quartz (silicon dioxide) [#154], Ag_i, charge +2, spin 1/2, about C2 symmetry | HSE06 | sum of Ag atomic spin populations: 0.55 electrons | sum of O atomic spin populations: 0.46 electrons | sum of Si atomic spin populations: -0.01 electrons
silicon, Ag_Si-H_i complex, charge +1, spin 1/2, about C1 symmetry | PBEsol on HSE06 geometries | sum of Ag atomic spin populations: 0.11 electrons | sum of H atomic spin populations: 0.02 electrons | sum of Si atomic spin populations: 0.87 electrons